DFT results

| Compound | Case | Functional | Remark | Result |
|---|---|---|---|---|
| β-Si₃N₄(0001) surface with 6.0 NH₂ and 6.0 NH groups per nm² | surface N atom (bonded to 2 Si, and to Hf of the adsorbate; 1.4 Å below the adsorbate-free surface's top heavy atom) beside the adsorbed product of the step N-H* + HfCl4 → N-HfCl3* + HCl, adsorbate coverage of 0.67 per nm² | r2SCAN ΔSCF on r2SCAN+rVV10 geometries | its lab check passed, but had no case like this; the product may have lower forms | core-level N 1s binding energy (from the vacuum level of the adsorbate-free surface, calibrated to one measured line) 399.90 eV; core-level N 1s binding-energy shift (relative to the substrate's own line) -0.52 eV; initial-state part of the N 1s shift (relative to the substrate's own line) -0.34 eV; final-state (screening) part of the N 1s shift (relative to the substrate's own line) -0.18 eV |
| amorphous SiO₂ surface with OH at an areal density of 4.1 nm⁻² | N atom (in C2H6NSi; bonded to 2 C and Si; accepting an H bond from O) of the adsorbed product of the step O-SiH(NMe2)2* → O-SiH(NMeCH2)* + HNMe2 (earlier: SiH(NMe2)3 binds at O-H and loses NMe2 as HNMe2), adsorbate coverage of 0.69 per nm² | HSE06 ΔSCF on r2SCAN+rVV10 geometries | its lab check passed, but had no case like this; one small patch, and a learned potential made the glass; the surface is metastable, as it has a lower form; the product may have lower forms | core-level N 1s binding energy (from the vacuum level of the adsorbate-free surface, calibrated to one measured line) 404.62 eV |